Computed values

1. GaBaGeH (space group #156): DFT (r2SCAN) r2SCAN-calculated gap in the absence of spin-orbit effects 0.57 eV
2. TcCa₂NaH₆ (space group #225): DFT (r2SCAN) r2SCAN-calculated gap in the absence of spin-orbit effects 2.17 eV